## In2O3 glass, reaction In-O + H2O → In-OH + H-O of one molecule with one In-O bond, at one 2.23 Å bond picked as typical, with the attacked In bonded to 6 O, and the leaving O to 4 In at angles of 101°, 103° and 114° to the bond, in the product
r²SCAN+rVV10 results
remark: a learned potential made the glass; other bonds change too
atoms-in-molecules (AIM) charge on the In undergoing attack: 1.93 e
net Bader charge on the departing O: -1.28 e
partial charge (Bader) on the molecule's O: -1.32 e
net Bader charge on the transferring H: 0.63 e